Calculated properties

According to TASK, interstitial hydrogen near the interface between amorphous ZrO2 and the underlying amorphous Al2O3 (distance to interface 2 = 4.2 Å, in a-ZrO2, CN(O) = 1 at q = +1, CN(Zr) = 2 at q = -2) (remark: one site in one model; a metastable level in HSE06; the glass itself may hold the carrier; the H stays a proton, with its electrons on the stack's own atoms; the same calculation in HSE06 missed its lab check) has an ε(+1/0) − E_VBM, a-ZrO2 of 4.12 eV.